Simulation summary

the reaction Ru(EtCp)(dmpd)* → Ru(cyclo[C(CHCH3)CHCHCHCH])(dmpd)* + H* on Ru(0001) precovered with 0.6 (EtCp) per nm² (1.59 nm² cell, dmpd: 2,4-dimethylpentadienyl) was studied in harmonic transition-state theory on r²SCAN+rVV10//rev-vdW-DF2 (remark: the same calculation in rev-vdW-DF2 missed its lab check on clean surfaces' barriers; any barrier to entering the layer is left out; may be too fast, as any rise to the separated fragments isn't counted), where its common logarithm of the reaction probability per surface collision from the gas phase at 300 °C, layer blocking not included equals 0.0.
Within B2GP-PLYP-D3(BJ)//ωB97X-D3(BJ), the reaction SeO(g) → Se(g) + O(g) (remark: not checked against measurements) is found to have a ΔE_diss(0 K) of 4.34 eV.